Calculated properties

Ni (Fm-3m), interstitial C, in the lowest form on its migration path by PBEsol (remark: the same calculation in RPBE missed its lab check) => isotropic principal value of the elastic dipole (positive if it expands the crystal) 10.3 eV
Ta/o-ZrO2/Ta stack in short circuit ((001)-oriented Pca2_1 film, (110)-oriented metal), t = 8 cation planes, Ta (bcc) strained to film, abrupt, single-domain, P relative to Fm-3m fluorite by PBEsol on r2SCAN+rVV10 geometries (remark: not checked against measurements) => out-of-plane electric field in the film (negative if it opposes the polarization) 2.4 MV/cm
hydroxylated (101) face of α-cristobalite SiO2 with 4.9 OH nm⁻² present as single silanols, band of the O-H stretch of OH bonded to Hf (the highest in wavenumber of 3 such; one mode per cell) at the reacting site before the step Hf-O-H* + Ti(OMe)4 → Hf-O-Ti(OMe)3* + MeOH (earlier: HfCl4 binds at O-H and loses Cl as HCl, then H2O replaces the grafted group's Cl with OH, releasing HCl (three times)), cell area 1.6 nm² by PBEsol (remark: not checked against measurements) => infrared intensity (per cell, field normal to the surface) 110 km/mol
bare Ge(100), with buckled dimers (p(2×2)), C atom (bonded to 2 F and C, and to Ge of the surface; C-F 1.36 to 1.37 Å, C-C 1.50 Å, C-surface Ge 2.03 Å) of intact adsorbed hexafluorobutadiene, coverage 0.78 per nm² by PBEsol ΔSCF on r2SCAN+rVV10 geometries (remark: its lab check passed, but had no case like this) => core-level C 1s binding energy (from the vacuum level of the adsorbate-free surface, calibrated to one measured line) 293.38 eV